Calculated properties

La3Zn2Ge4 [C2/m]
functional: DFT (r2SCAN)
L*: 74
color coordinate a*: 2
colour coordinate b*: 6
C* (CIELAB color): 6

Pd2AuBi2 [C2/m]
functional: DFT (r2SCAN)
formation enthalpy: -0.15 eV/atom